Computed values

pristine Co(0001), ordered monolayer of the phosphonic acid C10H6F17O3P (R-PO(OH)2 → RPO3* + H2, R = 1H,1H,2H,2H-perfluorodecyl), areal density 3.17 nm⁻², 1-molecule supercell | BEEF-vdW on rev-vdW-DF2 geometries (remark: not checked against measurements; uncertain by about 0.2 μB) | change in the ferromagnetic slab's spin magnetic moment on monolayer formation 0.4 μB per molecule
α-Al2O3(0001) hydroxylated to 5.1 terminal OH/nm² and 5.1 bridging OH/nm², reaction O-H* + ZrCl4 → O-ZrCl3* + HCl (first ligand exchange), periodic cell with a 1.37 nm² cross section | r²SCAN+rVV10 (remark: other bonds change too) | change in zero-point energy from the adsorbed initial state to the transition state -0.02 eV
amorphous InGaZnO4, reaction Ga-O + H2O → Ga-OH + H-O of one molecule with one Ga-O bond, at one 1.91 Å bond picked for a low transition state, with the attacked Ga bonded to 5 O, and the leaving O to 2 Ga and 1 In at angles of 104° and 105° to the bond, at the transition state | r²SCAN+rVV10 (remark: a learned potential made the glass; other bonds change too; a higher saddle may lie on the way) | imaginary-mode wavenumber with the rest of the host held rigid 48 cm^-1 | leaving-group distance d(Ga–O_lg) at the attacked Ga 2.61 Å | distance of the molecule's oxygen atom from the attacked gallium atom 1.99 Å | d(O_molecule–H_transferred) 3.07 Å | r(leaving O···transferred H) 0.97 Å
amorphous SiO2 with one OH group to six Si (modelled as Si36O75H6), reaction Si-O + CH3OH → Si-OCH3 + H-O of one molecule with one Si-O bond, at one 1.64 Å bond picked as typical, with the attacked Si bonded to 4 O, and the leaving O to 2 Si at an angle of 132° to the bond | r²SCAN+rVV10 (remark: barely checked against measurements; the glass is a bond-switching model; probably about 0.2 eV too low, to judge by coupled cluster on molecules; leaves out any barrier to the bond's final parting; includes a lasting rearrangement of the glass) | energy of the activated complex relative to the free gas and the bare glass 1.54 eV
Ga2O3 with an amorphous structure, O atom (bonded to 3 Ga; to 4 Ga without the defect; 2.36 Å from the defect) at an O vacancy (charge 0; the missing O was bonded to 3 Ga; nearest metals Ga at 1.6 Å, Ga at 1.7 Å, Ga at 1.8 Å, Ga at 3.2 Å and Ga at 3.4 Å) | HSE06 on r²SCAN geometries (remark: such values missed their lab check; a learned potential made the glass) | ¹⁷O NMR quadrupolar coupling parameter C_Q 3.07 MHz
tantalum disilicide (space group P6222), vacancy-mediated iridium diffusion, substitutional on the Si site, paired with a Si vacancy, chemical potentials limited by the elemental phases or spontaneous vacancy formation, competing compounds neglected | optB86b-vdW on r²SCAN geometries (remark: the same calculation in r2SCAN missed its lab check; diffusion in real samples may be far faster) | activation energy of diffusion with equilibrium vacancies, Ta-rich 1.92 eV | activation energy of diffusion with equilibrium vacancies, Si-rich 2.60 eV
pristine rutile TiO2(110), Hf atom (in C6H18HfN3; bonded to 3 N, and to 3 O of the surface) of reacted Hf(NMe2)4 (split into C6H18HfN3 (on O and Ti) and C2H6N (on Ti)), adsorbed at an areal density of 0.87/nm² | r²SCAN ΔSCF on r²SCAN+rVV10 geometries (remark: not checked against measurements; other products may be lower; less sure for a transition metal in a compound) | XPS chemical shift of Hf 4f7/2 with respect to Hf bonded to 4 N in TDMAHf vapor 1.87 eV | initial-state Hf 4f7/2 CLS referenced to Hf bonded to 4 N in Hf(NMe2)4 vapor 2.98 eV | core-hole screening contribution to the Hf 4f7/2 BE shift, referenced to Hf bonded to 4 N in gaseous tetrakis(dimethylamino)hafnium -1.11 eV
bixbyite indium sesquioxide, nearest-neighbor V_{In}–Sn_{In} pair, first In site 6-coordinate by O, mean 2.18 Å, second In site 6-coordinate by O, mean 2.19 Å, spin-only moments 1 μB (charge +1) and 0 μB (charge 0) | DD-r²SCAN + one-dimensional multiphonon theory with HSE06 coupling (remark: one charge is never the lowest (negative U); the host also self-traps holes; from an extrapolated curve; such values missed their lab check badly, and real capture can be far faster) | hole-capture cross section of the 0 charge state at 300 K, direct multiphonon process 1e-16 cm²
Si-O bond breaking by H3PO4(aq) in SiO2 modeled as a Si(OH)3-OSiH3 cluster, 1 extra explicit H2O, 1 M etchant, associative mechanism | PBE0-D3(BJ)/SMD//B3LYP-D4 (remark: this method missed its lab check; the change with temperature is unreliable) | per-bond log10 TST rate (rate in s⁻¹) for 1 M etchant at T = 80 °C 0.5 | per-bond log10 TST rate (rate in s⁻¹) for 1 M etchant at T = 160 °C 0.7
HfZrO4 (space group Pc), C on O's site next to interstitial H, on the O site with 2 Hf + 2 Zr neighbours at a mean 2.19 Å, net spin 1 μB at charge -2 and 0 μB at charge -3, in a metastable form at charge -2 | DD-r²SCAN (remark: one charge is never the lowest (negative U); such barriers missed their lab check, and real ones can be far lower) | classical electron capture barrier at charge -2 from the configuration coordinate diagram 0.94 eV | electron capture barrier from Marcus theory (initial charge state -2) 0.94 eV
As dangling bond, one As, one Ga and one In backbond, near the Al2O3/In0.5Ga0.5As(001) interface with As-terminated In0.5Ga0.5As, 1.4 Å into the In0.5Ga0.5As from interface 2, the lower As-terminated (001) face of In0.5Ga0.5As against Al2O3, total charge 0, reaction: As-H + H′2 → As-H′ + HH′ | HSE (remark: one path at one site in one model; an end point may not be fully relaxed; not checked against measurements) | final-state energy EFS measured from the neutral passivated site and gas-phase H2 at infinite separation 0.21 eV
B1 magnesia, S_{i}, lowest-energy state along the hop path | HSE (remark: a rival form or path lies close; not checked against measurements) | Ω_rel at q = 0 30.1 Å^3
GaInS2Se monolayer (α-In2Se3 type, S-Ga-Se-In-S bottom to top), polar form: fourfold metal down, structure: reversed, fourfold metal up, lattice of the polar form | DFT-LDA (remark: not checked against measurements) | valence-band maximum (VBM) vs. vacuum above the slab -5.474 eV | CBM energy referenced to the top-surface vacuum level -4.485 eV
three-N-backbonded Ga dangling bond plus SH near the interface between Si3N4 and the polar faces of GaN, in the GaN, 0.6 Å away from interface 1 with Si3N4, gallium face (0001) | r²SCAN (remark: one site in one model; the site was built around H, so may be tight; a lower structure may be missing; the passivant also bonds to other atoms; a nearby site is lower; a lower state of another sort isn't counted; its depth differs with its charge; not checked against measurements) | binding energy (positive if bound) relative to a free SH radical, Fermi level at the VBM of GaN 0.45 eV
4H-silicon carbide, nearest-neighbor F_{i}–Cl_{C} pair, 4H polytype, charge -1, spin 1/2, on the hexagonal site of C, about C1 symmetry, nucleus: Si with 4 C at 1.88 to 1.90 Å and 1 Si at 2.64 Å, 2.64 Å from the atom with the most spin | HSE (remark: rough, as it's sensitive to the k-mesh; the isotropic part lacks core polarization) | isotropic hyperfine constant a(²⁹Si) -1.02 MHz | b(²⁹Si) (A∥ = a + 2b) -1.47 MHz
an extra O atom in amorphous Zr41Si11N48, mean over cells, at the most stable site | r²SCAN (remark: a most stable site has a host atom moved to another place, and a lower one may have been missed; a learned potential made the glass) | closest host-atom distance from O 1.85 Å | CN(O) 3.7